r2SCAN run on KCaBrI2 (P21/m) finished: min. internuclear distance = 2.793 Å
LDA run on FeCoAl (P3m1) finished: density of states within about 0.4 eV of the Fermi energy = 0.853 states/eV per atom, spin polarization P close to the Fermi level = -2.04 %, maximum local spin moment = 2.478 μB
HSE06 run on Ta4IrCo (P4/mcc), neutral antisite cobalt on the iridium sublattice (Co_{Ir}), 24-atom cell, from the pure elements (remark: doubtful: it includes the strain energy of another functional's geometry) finished: E_f = 1.33 eV
r2SCAN+D3(BJ) run on WMo2Se4Te2 (Cm), nanosheet, 1 layer finished: direction-averaged hole mass m_h (harmonic mean) = 0.599 m_e
LDA run on Pb3CdTe4 (Cmmm) finished: enthalpy of formation = -0.33 eV atom⁻¹
r2SCAN run on TaCrAlC (P6_3mc), (10-10) surface, 7.7 Å film finished: net magnetization = 0.54 Bohr magnetons per atom
PBEsol run on GaSF, nanosheet (remark: doubtful) finished: E_vac − E_CBM = 3.61 eV
r2SCAN+D3(BJ)-ATM run on Ti3GaC (Cmcm) finished: cell volume per atom = 13.9 Å³/atom